Calculated properties

Mn at the Σ7 (21-30)[0001] STGB of Ru (hcp) (substitutional at Ru site, 3.28 solute atoms/nm²) was studied in LDA + Landauer transport (remark: the same calculation in r2SCAN missed its lab check on pure metals' clean boundaries; what a magnetic solute adds depends strongly on the functional; may not be converged), where its specific resistance of the spin-up channel equals 1.43 fΩ m² and its AR_↓ equals 1.43 fΩ m².
An O atom (bonded to 1 In, 1 Ga and 1 Zn; to 2 In, 1 Ga and 1 Zn without the defect; 2.54 Å from the defect) at an O vacancy holding one H (charge -1; as H on metal; the missing O was bonded to 3 In and 1 Zn; nearest metals Zn at 1.6 Å, In at 2.0 Å, In at 2.3 Å, In at 2.5 Å and Ga at 3.6 Å) in amorphous InGaZnO4 (a-InGaZnO4) was studied in LAK on r2SCAN geometries (remark: such values missed their lab check; a learned potential made the glass; metals trap two of the electrons, and in HSE06 such forms are almost never as stable as charge +1), where its C_Q (e²qQ/h) of ¹⁷O equals 4.30 MHz.
cyclo[C(CHCH2)CHCHCHCH] adsorbed on Ni-terminated δ-Ni2Si(100) (axes b < a < c) was studied in rev-vdW-DF2 (remark: this method missed its lab check), where its formation energy ΔEf with respect to gaseous CH4 and H2 equals 6.02 eV.
Within r2SCAN+rVV10, the reaction Si-O + H2S → Si-SH + H-O of one molecule with one Si-O bond in non-crystalline SiO2 (attack on the Si of an SiO4 unit at one 1.64 Å bond chosen for a low saddle point, leaving O shared by 2 Si with a bridging angle of 128°) (remark: barely checked against measurements; a learned potential made the glass; probably about 0.2 eV too low, to judge by coupled cluster on molecules) is found to have an ETS (vs. free gas + empty glass) of 1.00 eV and an Ea (from the molecule's lowest state next to the bond) of 1.41 eV.